Relaxed structures from a DFT study of these cases:
- H2 adsorbed on amorphous Ta2O5 with 4.7 OH per nm², carrying the product of O-H* + Ru(EtCp)(dmpd) → O-Ru(EtCp)* + Hdmpd
- the reaction Ru(EtCp)* + H2 → RuH* + EtCpH on amorphous Ta2O5 with 4.7 OH per nm², carrying the product of O-H* + Ru(EtCp)(dmpd) → O-Ru(EtCp)* + Hdmpd
- the reaction Ru(EtCp)* + H2 → RuH(EtCp)* + H* (with that H on an atom that held the fragment) on amorphous Ta2O5 with 4.7 OH per nm², carrying the product of O-H* + Ru(EtCp)(dmpd) → O-Ru(EtCp)* + Hdmpd

They can include metastable forms and reference structures, such as a clean host or a free molecule. Learned potentials proposed many of the starting structures, and made any amorphous part.

A slab (C7H20O66RuTa24), relaxed in r2SCAN+rVV10 with the first 49 atoms held:
118
Lattice="11.1278 0 0 -0.443 11.4116 0 0 0 27.5" pbc="T T F"
H 3.724 9.519 6
H 2.882 7.387 6.176
O 2.842 9.295 6.318
O 2.924 6.495 6.567
H 0.595 9.244 6.573
H 1.854 0.684 7.546
O 0.745 9.534 7.479
H 6.773 5.905 7.679
O 9.882 7.999 7.74
O 7.698 6.181 7.752
O 4.599 10.292 7.785
O 2.536 0.328 8.125
O 4.84 5.154 8.054
Ta 2.679 9.712 8.248
Ta 3.183 6.081 8.387
O 7.596 0.341 8.471
O 9.711 10.951 8.577
H 5.228 4.592 8.747
O 1.61 5.16 8.701
O 10.525 2.332 8.774
O 10.202 5.142 8.752
Ta 9.133 6.652 8.841
O 3.209 7.957 8.753
Ta 5.841 0.005 9.033
O 1.934 2.64 8.963
Ta 10.502 9.309 9.037
O 4.866 1.625 9.154
Ta 9.224 1.087 9.33
Ta 0.372 3.85 9.551
O 7.918 2.576 9.663
O 1.227 9.526 9.707
Ta 3.028 1.444 9.814
O 8.508 8.423 9.819
O 3.427 10.754 9.916
O -0.254 7.551 10.128
O 3.652 5.792 10.381
O 8.093 5.994 10.474
O 5.946 4.169 10.618
O 5.814 10.594 10.649
Ta 7.89 4.029 10.814
O 9.86 3.814 10.904
O 9.649 0.663 11.041
O 5.704 8.032 10.97
O 10.435 9.963 11.014
O 1.763 1.004 11.234
O 3.557 2.826 11.165
O 1.224 3.877 11.188
Ta 7.494 7.897 11.373
O 2.809 8.551 11.393
Ta 0.809 8.429 11.548
Ta 4.332 4.614 11.551
Ta 4.38 9.515 11.606
Ta -0.202 11.407 12.219
O 1.21 6.753 12.389
O 7.686 9.426 12.427
O 3.786 11.215 12.507
O -0.031 2.037 12.568
O 8.02 3.514 12.584
Ta 1.963 2.712 12.716
O 0.98 9.979 12.738
O 10.211 8.115 12.763
O 2.925 4.595 12.942
O 5.378 5.515 12.889
Ta 10.057 3.613 12.965
O 9.942 5.454 13.019
O 7.693 6.834 13.007
O 4.839 9.006 13.337
O 3.588 2.304 13.691
O 9.677 11.18 13.68
O 1.661 0.877 13.766
O 0.801 3.929 13.839
Ta 1.757 5.84 14
O 7.11 0.069 14.111
Ta 3.535 0.398 14.088
Ta 9.648 7.033 14.12
Ta 8.1 10.303 14.084
O 3.067 7.169 14.184
Ta 6.49 5.957 14.33
O 9.412 3.193 14.741
O 0.171 6.634 14.907
O 8.506 8.509 14.904
O 2.886 10.068 14.988
Ta 3.992 8.538 15.126
O 6.314 4.266 15.242
O 8.327 5.713 15.19
O 5.637 7.226 15.282
O 4.889 0.767 15.449
H 0.44 0.32 15.799
O 2.378 5.285 15.803
Ta 8.033 3.76 15.873
H 0.91 9.1 15.964
Ta 6.612 0.315 16.076
O 5.4 9.694 16.101
O 7.871 10.597 16.073
O 7.453 2.014 16.305
H 1.963 4.554 16.268
H 6.095 9.115 16.437
H 2.98 6.883 16.738
O 3.3 7.807 16.743
Ru 9.301 9.217 16.679
C 0.261 9.151 16.825
C 0.472 0.34 16.891
H 2.064 1.815 16.865
H 2.631 0.152 17.084
H 10.805 1.017 17.218
C 1.839 0.859 17.344
H -0.039 7.008 17.369
C -0.25 10.378 17.403
O 8.623 4.29 17.594
C -0.254 8.046 17.565
H 8.775 5.211 17.825
O 6.3 0.168 17.958
H 1.876 1.008 18.425
H 5.357 10.905 18.419
C 10.047 10.009 18.51
C 10.019 8.583 18.581
H 9.475 10.689 19.123
H 9.43 8.006 19.28

A slab (C7H22O66RuTa24), relaxed in r2SCAN+rVV10 with the first 49 atoms held:
120
Lattice="11.1278 0 0 -0.443 11.4116 0 0 0 27.5" pbc="T T F"
H 3.724 9.519 6
H 2.882 7.387 6.176
O 2.842 9.295 6.318
O 2.924 6.495 6.567
H 0.595 9.244 6.573
H 1.854 0.684 7.546
O 0.745 9.534 7.479
H 6.773 5.905 7.679
O 9.882 7.999 7.74
O 7.698 6.181 7.752
O 4.599 10.292 7.785
O 2.536 0.328 8.125
O 4.84 5.154 8.054
Ta 2.679 9.712 8.248
Ta 3.183 6.081 8.387
O 7.596 0.341 8.471
O 9.711 10.951 8.577
H 5.228 4.592 8.747
O 1.61 5.16 8.701
O 10.525 2.332 8.774
O 10.202 5.142 8.752
Ta 9.133 6.652 8.841
O 3.209 7.957 8.753
Ta 5.841 0.005 9.033
O 1.934 2.64 8.963
Ta 10.502 9.309 9.037
O 4.866 1.625 9.154
Ta 9.224 1.087 9.33
Ta 0.372 3.85 9.551
O 7.918 2.576 9.663
O 1.227 9.526 9.707
Ta 3.028 1.444 9.814
O 8.508 8.423 9.819
O 3.427 10.754 9.916
O -0.254 7.551 10.128
O 3.652 5.792 10.381
O 8.093 5.994 10.474
O 5.946 4.169 10.618
O 5.814 10.594 10.649
Ta 7.89 4.029 10.814
O 9.86 3.814 10.904
O 9.649 0.663 11.041
O 5.704 8.032 10.97
O 10.435 9.963 11.014
O 1.763 1.004 11.234
O 3.557 2.826 11.165
O 1.224 3.877 11.188
Ta 7.494 7.897 11.373
O 2.809 8.551 11.393
Ta 0.811 8.424 11.545
Ta 4.33 4.613 11.551
Ta 4.381 9.512 11.608
Ta -0.203 11.402 12.217
O 1.214 6.746 12.38
O 7.685 9.403 12.458
O 3.791 11.214 12.503
O -0.033 2.03 12.569
O 8.018 3.509 12.584
Ta 1.958 2.713 12.716
O 10.209 8.101 12.736
O 0.976 9.972 12.744
O 2.918 4.602 12.939
O 5.372 5.512 12.893
Ta 10.053 3.603 12.962
O 9.949 5.443 13.003
O 7.695 6.819 13.004
O 4.826 8.995 13.34
O 3.582 2.311 13.685
O 9.679 11.163 13.679
O 1.658 0.874 13.776
O 0.797 3.924 13.842
Ta 1.754 5.843 14
O 7.09 0.007 14.115
Ta 3.536 0.402 14.082
Ta 9.643 7.024 14.096
Ta 8.121 10.272 14.132
O 3.032 7.196 14.201
Ta 6.486 5.957 14.332
O 9.409 3.186 14.739
O 0.157 6.644 14.905
O 8.566 8.499 14.928
O 2.898 10.084 15.001
Ta 3.994 8.549 15.136
O 8.332 5.705 15.184
O 6.307 4.281 15.26
O 5.637 7.233 15.276
O 4.868 0.79 15.447
H 0.592 9.913 15.486
H 10.842 0.888 15.665
O 2.401 5.27 15.785
Ta 8.038 3.767 15.873
Ta 6.599 0.325 16.064
O 5.41 9.699 16.105
O 7.874 10.66 16.081
H 2.168 4.428 16.183
O 7.43 2.031 16.292
H 6.109 9.129 16.456
C 0.169 9.822 16.477
C 10.921 0.862 16.752
H 1.901 1.422 16.779
H 0.763 2.781 16.824
H 3.044 6.864 16.751
O 3.329 7.797 16.76
Ru 9.216 9.234 16.879
H 0.549 7.671 16.986
H 9.981 1.243 17.16
C 0.948 1.768 17.189
C 10.673 10.867 17.208
C 0.12 8.62 17.263
H 8.446 7.845 17.436
O 8.649 4.265 17.596
H 7.817 8.504 17.575
H 8.95 5.153 17.808
O 6.296 0.177 17.947
H 1.046 1.804 18.275
H 5.401 10.886 18.415
C 10.581 8.94 18.487
C 10.201 10.319 18.454
H 9.691 10.867 19.231
H 10.386 8.255 19.299

A slab (C7H22O66RuTa24), relaxed in r2SCAN+rVV10 with the first 49 atoms held:
120
Lattice="11.1278 0 0 -0.443 11.4116 0 0 0 27.5" pbc="T T F"
H 3.724 9.519 6
H 2.882 7.387 6.176
O 2.842 9.295 6.318
O 2.924 6.495 6.567
H 0.595 9.244 6.573
H 1.854 0.684 7.546
O 0.745 9.534 7.479
H 6.773 5.905 7.679
O 9.882 7.999 7.74
O 7.698 6.181 7.752
O 4.599 10.292 7.785
O 2.536 0.328 8.125
O 4.84 5.154 8.054
Ta 2.679 9.712 8.248
Ta 3.183 6.081 8.387
O 7.596 0.341 8.471
O 9.711 10.951 8.577
H 5.228 4.592 8.747
O 1.61 5.16 8.701
O 10.525 2.332 8.774
O 10.202 5.142 8.752
Ta 9.133 6.652 8.841
O 3.209 7.957 8.753
Ta 5.841 0.005 9.033
O 1.934 2.64 8.963
Ta 10.502 9.309 9.037
O 4.866 1.625 9.154
Ta 9.224 1.087 9.33
Ta 0.372 3.85 9.551
O 7.918 2.576 9.663
O 1.227 9.526 9.707
Ta 3.028 1.444 9.814
O 8.508 8.423 9.819
O 3.427 10.754 9.916
O -0.254 7.551 10.128
O 3.652 5.792 10.381
O 8.093 5.994 10.474
O 5.946 4.169 10.618
O 5.814 10.594 10.649
Ta 7.89 4.029 10.814
O 9.86 3.814 10.904
O 9.649 0.663 11.041
O 5.704 8.032 10.97
O 10.435 9.963 11.014
O 1.763 1.004 11.234
O 3.557 2.826 11.165
O 1.224 3.877 11.188
Ta 7.494 7.897 11.373
O 2.809 8.551 11.393
Ta 0.811 8.425 11.544
Ta 4.332 4.616 11.552
Ta 4.382 9.513 11.611
Ta -0.207 11.404 12.217
O 1.217 6.743 12.378
O 7.679 9.402 12.463
O 3.78 11.211 12.498
O -0.035 2.03 12.562
O 8.016 3.51 12.584
Ta 1.957 2.71 12.713
O 10.214 8.099 12.735
O 0.98 9.975 12.738
O 2.921 4.593 12.941
O 5.369 5.532 12.887
Ta 10.052 3.602 12.962
O 9.953 5.441 12.995
O 7.7 6.818 12.999
O 4.832 9.009 13.349
O 3.572 2.293 13.685
O 9.685 11.156 13.686
O 1.637 0.87 13.776
O 0.797 3.921 13.842
Ta 1.751 5.835 13.994
O 7.117 0.043 14.111
Ta 3.506 0.38 14.076
Ta 9.645 7.018 14.093
Ta 8.125 10.269 14.135
O 3.037 7.187 14.191
Ta 6.483 5.973 14.33
O 9.41 3.182 14.735
O 0.159 6.635 14.904
O 8.578 8.491 14.923
O 2.872 10.059 14.982
Ta 3.984 8.536 15.137
O 6.282 4.291 15.241
O 8.325 5.697 15.175
O 5.647 7.259 15.276
O 4.832 0.762 15.45
H 0.566 9.944 15.471
H 10.777 0.898 15.674
Ta 8.007 3.745 15.844
O 2.405 5.269 15.782
Ta 6.56 0.283 16.048
O 7.837 10.616 16.077
O 7.399 2.015 16.232
H 2.164 4.432 16.184
O 5.334 9.73 16.18
C 0.152 9.842 16.465
H 1.854 1.446 16.743
H 3.04 6.83 16.729
O 3.325 7.765 16.749
H 5.953 9.183 16.683
C 10.879 0.871 16.759
H 0.708 2.797 16.805
Ru 9.216 9.231 16.874
H 0.569 7.694 16.961
H 9.944 1.245 17.184
C 0.908 1.786 17.171
C 0.129 8.635 17.245
C 10.65 10.876 17.208
H 8.423 7.841 17.438
O 8.579 4.216 17.592
H 7.817 8.493 17.587
H 8.899 5.099 17.797
O 6.391 0.235 17.962
H 1.028 1.826 18.255
C 10.595 8.94 18.473
C 10.198 10.314 18.453
H 6.842 0.795 18.595
H 9.693 10.85 19.242
H 10.413 8.247 19.282

A slab (C7H20O66RuTa24), relaxed in r2SCAN+rVV10 with the first 49 atoms held:
118
Lattice="11.1278 0 0 -0.443 11.4116 0 0 0 27.5" pbc="T T F"
H 3.724 9.519 6
H 2.882 7.387 6.176
O 2.842 9.295 6.318
O 2.924 6.495 6.567
H 0.595 9.244 6.573
H 1.854 0.684 7.546
O 0.745 9.534 7.479
H 6.773 5.905 7.679
O 9.882 7.999 7.74
O 7.698 6.181 7.752
O 4.599 10.292 7.785
O 2.536 0.328 8.125
O 4.84 5.154 8.054
Ta 2.679 9.712 8.248
Ta 3.183 6.081 8.387
O 7.596 0.341 8.471
O 9.711 10.951 8.577
H 5.228 4.592 8.747
O 1.61 5.16 8.701
O 10.525 2.332 8.774
O 10.202 5.142 8.752
Ta 9.133 6.652 8.841
O 3.209 7.957 8.753
Ta 5.841 0.005 9.033
O 1.934 2.64 8.963
Ta 10.502 9.309 9.037
O 4.866 1.625 9.154
Ta 9.224 1.087 9.33
Ta 0.372 3.85 9.551
O 7.918 2.576 9.663
O 1.227 9.526 9.707
Ta 3.028 1.444 9.814
O 8.508 8.423 9.819
O 3.427 10.754 9.916
O -0.254 7.551 10.128
O 3.652 5.792 10.381
O 8.093 5.994 10.474
O 5.946 4.169 10.618
O 5.814 10.594 10.649
Ta 7.89 4.029 10.814
O 9.86 3.814 10.904
O 9.649 0.663 11.041
O 5.704 8.032 10.97
O 10.435 9.963 11.014
O 1.763 1.004 11.234
O 3.557 2.826 11.165
O 1.224 3.877 11.188
Ta 7.494 7.897 11.373
O 2.809 8.551 11.393
Ta 0.809 8.428 11.547
Ta 4.331 4.614 11.552
Ta 4.379 9.514 11.607
Ta -0.198 11.406 12.219
O 1.211 6.751 12.387
O 7.682 9.429 12.425
O 3.783 11.214 12.511
O -0.031 2.036 12.567
O 8.02 3.513 12.584
Ta 1.964 2.711 12.718
O 10.206 8.108 12.748
O 0.981 9.977 12.736
O 2.924 4.596 12.943
O 5.377 5.513 12.891
Ta 10.057 3.607 12.964
O 9.947 5.451 13.018
O 7.689 6.834 13.007
O 4.833 9.007 13.341
O 3.588 2.304 13.696
O 9.683 11.179 13.684
O 1.661 0.878 13.758
O 0.8 3.929 13.839
Ta 1.754 5.842 14.001
O 7.109 0.073 14.115
Ta 3.528 0.396 14.091
Ta 9.651 7.028 14.111
Ta 8.102 10.31 14.078
O 3.064 7.17 14.186
Ta 6.488 5.959 14.333
O 9.408 3.19 14.738
O 0.171 6.655 14.912
O 8.53 8.522 14.887
O 2.88 10.071 14.999
Ta 3.983 8.541 15.13
O 6.312 4.268 15.246
O 8.328 5.714 15.188
O 5.632 7.228 15.284
O 4.883 0.763 15.461
O 2.378 5.278 15.797
Ta 8.033 3.758 15.873
H 0.135 0.299 15.997
Ta 6.61 0.313 16.078
O 5.4 9.693 16.103
O 7.887 10.598 16.066
H 2.014 4.51 16.243
O 7.446 2.015 16.307
H 6.086 9.11 16.455
H 2.975 6.886 16.747
O 3.286 7.812 16.748
H 1.277 11.323 16.668
H 0.817 8.97 16.785
Ru 9.107 9.076 16.792
C 0.791 0.457 16.854
H 1.026 1.522 16.9
H 10.687 6.689 17.348
C -0.034 8.878 17.447
O 8.627 4.285 17.593
C 10.413 7.658 17.739
H 8.826 5.199 17.813
O 6.329 0.152 17.965
C 10.446 9.96 18.159
C -0.304 11.406 18.151
H 10.368 0.586 18.353
H 5.386 10.884 18.42
C 9.308 7.984 18.587
C 9.347 9.391 18.872
H 0.82 0.172 18.992
H 8.557 7.3 18.959
H 8.631 9.941 19.465

A slab (H12O66RuTa24), relaxed in r2SCAN+rVV10 with the first 49 atoms held:
103
Lattice="11.1278 0 0 -0.443 11.4116 0 0 0 27.5" pbc="T T F"
H 3.724 9.519 6
H 2.882 7.387 6.176
O 2.842 9.295 6.318
O 2.924 6.495 6.567
H 0.595 9.244 6.573
H 1.854 0.684 7.546
O 0.745 9.534 7.479
H 6.773 5.905 7.679
O 9.882 7.999 7.74
O 7.698 6.181 7.752
O 4.599 10.292 7.785
O 2.536 0.328 8.125
O 4.84 5.154 8.054
Ta 2.679 9.712 8.248
Ta 3.183 6.081 8.387
O 7.596 0.341 8.471
O 9.711 10.951 8.577
H 5.228 4.592 8.747
O 1.61 5.16 8.701
O 10.525 2.332 8.774
O 10.202 5.142 8.752
Ta 9.133 6.652 8.841
O 3.209 7.957 8.753
Ta 5.841 0.005 9.033
O 1.934 2.64 8.963
Ta 10.502 9.309 9.037
O 4.866 1.625 9.154
Ta 9.224 1.087 9.33
Ta 0.372 3.85 9.551
O 7.918 2.576 9.663
O 1.227 9.526 9.707
Ta 3.028 1.444 9.814
O 8.508 8.423 9.819
O 3.427 10.754 9.916
O -0.254 7.551 10.128
O 3.652 5.792 10.381
O 8.093 5.994 10.474
O 5.946 4.169 10.618
O 5.814 10.594 10.649
Ta 7.89 4.029 10.814
O 9.86 3.814 10.904
O 9.649 0.663 11.041
O 5.704 8.032 10.97
O 10.435 9.963 11.014
O 1.763 1.004 11.234
O 3.557 2.826 11.165
O 1.224 3.877 11.188
Ta 7.494 7.897 11.373
O 2.809 8.551 11.393
Ta 0.808 8.439 11.548
Ta 4.326 4.611 11.552
Ta 4.384 9.507 11.61
Ta -0.196 11.41 12.206
O 1.181 6.773 12.417
O 7.698 9.397 12.459
O 3.789 11.212 12.516
O -0.016 2.04 12.557
O 8.022 3.511 12.586
Ta 1.972 2.718 12.724
O 0.972 9.973 12.745
O 10.16 8.128 12.753
O 2.909 4.611 12.946
O 5.366 5.489 12.901
Ta 10.055 3.582 12.962
O 9.977 5.435 12.997
O 7.673 6.787 12.988
O 4.815 8.982 13.339
O 9.67 11.232 13.634
O 3.604 2.311 13.698
O 1.678 0.88 13.763
O 0.797 3.922 13.848
Ta 1.725 5.841 14.019
Ta 3.544 0.401 14.095
Ta 9.629 6.987 14.074
Ta 8.2 10.23 14.135
O 3.041 7.158 14.201
O 6.725 11.365 14.163
Ta 6.482 5.923 14.338
O 9.413 3.155 14.731
O 8.38 8.363 14.924
O 0.123 6.672 14.954
O 2.907 10.083 15.01
Ta 3.975 8.527 15.137
O 6.305 4.228 15.247
O 8.329 5.655 15.174
O 5.603 7.176 15.286
O 4.934 0.748 15.456
H 10.601 9.878 15.519
O 2.332 5.284 15.817
Ta 8.028 3.714 15.865
Ta 6.633 0.255 16.075
O 5.448 9.635 16.079
O 8.003 10.563 16.136
O 7.462 1.959 16.283
H 1.909 4.56 16.286
Ru 9.458 9.237 16.344
H 6.14 9.022 16.357
H 2.959 6.888 16.76
O 3.285 7.809 16.758
O 8.598 4.216 17.597
H 8.829 5.108 17.862
O 6.338 0.086 17.956
H 5.445 10.803 18.437

A slab (C7H20O66RuTa24), relaxed in r2SCAN+rVV10 with the first 49 atoms held:
118
Lattice="11.1278 0 0 -0.443 11.4116 0 0 0 27.5" pbc="T T F"
H 3.724 9.519 6
H 2.882 7.387 6.176
O 2.842 9.295 6.318
O 2.924 6.495 6.567
H 0.595 9.244 6.573
H 1.854 0.684 7.546
O 0.745 9.534 7.479
H 6.773 5.905 7.679
O 9.882 7.999 7.74
O 7.698 6.181 7.752
O 4.599 10.292 7.785
O 2.536 0.328 8.125
O 4.84 5.154 8.054
Ta 2.679 9.712 8.248
Ta 3.183 6.081 8.387
O 7.596 0.341 8.471
O 9.711 10.951 8.577
H 5.228 4.592 8.747
O 1.61 5.16 8.701
O 10.525 2.332 8.774
O 10.202 5.142 8.752
Ta 9.133 6.652 8.841
O 3.209 7.957 8.753
Ta 5.841 0.005 9.033
O 1.934 2.64 8.963
Ta 10.502 9.309 9.037
O 4.866 1.625 9.154
Ta 9.224 1.087 9.33
Ta 0.372 3.85 9.551
O 7.918 2.576 9.663
O 1.227 9.526 9.707
Ta 3.028 1.444 9.814
O 8.508 8.423 9.819
O 3.427 10.754 9.916
O -0.254 7.551 10.128
O 3.652 5.792 10.381
O 8.093 5.994 10.474
O 5.946 4.169 10.618
O 5.814 10.594 10.649
Ta 7.89 4.029 10.814
O 9.86 3.814 10.904
O 9.649 0.663 11.041
O 5.704 8.032 10.97
O 10.435 9.963 11.014
O 1.763 1.004 11.234
O 3.557 2.826 11.165
O 1.224 3.877 11.188
Ta 7.494 7.897 11.373
O 2.809 8.551 11.393
Ta 0.809 8.429 11.548
Ta 4.331 4.614 11.551
Ta 4.38 9.514 11.606
Ta -0.202 11.407 12.219
O 1.21 6.753 12.389
O 7.686 9.427 12.425
O 3.786 11.215 12.506
O -0.031 2.037 12.568
O 8.02 3.513 12.584
Ta 1.963 2.712 12.717
O 0.981 9.979 12.737
O 10.212 8.115 12.762
O 2.925 4.595 12.942
O 5.378 5.515 12.889
Ta 10.056 3.612 12.965
O 9.942 5.454 13.019
O 7.692 6.834 13.007
O 4.839 9.007 13.337
O 3.588 2.304 13.691
O 9.679 11.179 13.682
O 1.661 0.878 13.767
O 0.801 3.929 13.839
Ta 1.756 5.84 14
O 7.11 0.071 14.11
Ta 3.534 0.397 14.088
Ta 9.648 7.032 14.12
Ta 8.1 10.305 14.082
O 3.066 7.17 14.185
Ta 6.49 5.958 14.33
O 9.412 3.194 14.741
O 0.17 6.633 14.909
O 8.505 8.51 14.9
O 2.883 10.068 14.989
Ta 3.991 8.539 15.125
O 6.313 4.266 15.242
O 8.326 5.714 15.19
O 5.636 7.227 15.281
O 4.889 0.766 15.449
H 0.506 0.268 15.832
O 2.379 5.284 15.802
Ta 8.033 3.761 15.873
H 0.912 9.028 16.015
Ta 6.612 0.315 16.075
O 5.4 9.695 16.099
O 7.873 10.597 16.072
O 7.453 2.014 16.305
H 1.964 4.552 16.266
H 6.095 9.115 16.437
H 2.981 6.885 16.741
O 3.301 7.808 16.744
Ru 9.29 9.205 16.682
C 0.515 0.287 16.925
C 0.248 9.094 16.863
H 2.13 1.739 16.959
H 2.668 0.062 17.143
H 10.857 0.982 17.235
C 1.883 0.775 17.411
H -0.108 6.958 17.402
C -0.247 10.332 17.431
O 8.62 4.293 17.594
C -0.305 8.002 17.593
H 8.764 5.215 17.824
O 6.299 0.168 17.957
H 5.359 10.902 18.418
H 1.904 0.898 18.495
C 10.024 9.983 18.524
C 9.961 8.557 18.595
H 9.454 10.676 19.125
H 9.348 7.994 19.285
